DFT results

GGA-PBE gives PbSn (I-4m2) a unit-cell parameter a of 6.114 Å, a length of lattice vector c of 3.305 Å, a mass per unit volume of 8.760 g/cm3 and a mean nearest-neighbor separation of 3.167 Å.
GGA-PBE gives linzhiite (FeSi2) a unit-cell parameter a of 2.703 Å, a length of lattice vector c of 5.139 Å, a mass per unit volume of 4.953 g/cm3 and a mean nearest-neighbor separation of 2.349 Å. In experiments on it, a = 2.69 Å (ζ, tP3) and the density is 4.74 g/cm³ (tetragonal, 298 K).